Calculated properties

Formula	Space group	Theory	Remark	Result
Ag1 Bi1 Sr1	P$\bar{6}$m2, hexagonal	DFT (PBEsol)	-	enthalpy of formation -0.6 eV/atom
N3 Ru1 Ti1 Zr1	P312, trigonal	DFT (PBEsol)	without LO-TO splitting	highest-frequency Γ mode without LO–TO splitting 630 1/cm